Calculated properties

Q: What does ωB97M-V//ωB97X-D3(BJ) give for gaseous RuS3 (name: ruthenium trisulfide)?
A: The 2S+1 (ground state) is 1.

Task: estimate the ωB97M-V//ωB97X-D3(BJ) result for gaseous RhH(OAc)2⁺ (cation of: bis(acetato)hydridorhodium).
Answer: 2S+1 (ground state) 2

Task: estimate the ωB97M-V//ωB97X-D3(BJ) result for gaseous TaMeCl⁺ (cation of: chloro(methyl)tantalum).
Answer: 2S+1 (ground state) 3

Task: estimate the ωB97M-V//ωB97X-D3(BJ) result for gaseous IrO(acac) (acac: acetylacetonate).
Answer: multiplicity of the electronic ground state 3

Task: estimate the ωB97M-V//ωB97X-D3(BJ) result for gaseous Mo(NHSiH2NHSiH2Cl)Cl4.
Answer: multiplicity of the electronic ground state 2

Q: What does ωB97M-V//PBE0-D3(BJ) give for gaseous Fe(CO)4 (remark: a ground state's spin is unsure)?
A: The ground-state 2S+1 is 3.

Task: estimate the ωB97M-V//ωB97X-D3(BJ) result for gaseous CoCl2(NH3) (name: amminedichlorocobalt).
Answer: 2S+1 (ground state) 4

Q: What does ωB97M-V//PBE0-D3(BJ) give for gaseous TaEt3 (remark: a ground state's spin is unsure)?
A: The ground-state 2S+1 is 1.